## RhPS (space group Pca21, no. 29), (0 1 0) face, S-terminated, with Rh beneath, from the bulk band edges
DFT-r2SCAN results
electron affinity χ: 4.2 eV